When the Ar_i defect in MgZnO2 (#26) (chemically ordered alloy) is calculated with DD-RSH-CAM (remark: the carriers may be the host's own; a lower state may be missing; the guest may have taken a host atom's site; a further charge may be stable; this method missed its lab check), the highest stable charge state is 2 e.
When the B_S defect in 1T-HfS2 is calculated with DD-RSH-CAM (remark: a further charge may be stable), the highest stable charge state is 5 e.